Computed values

DFT-r2SCAN gives LaZnGeO (P4/nmm) a computed band gap of 0.00 eV.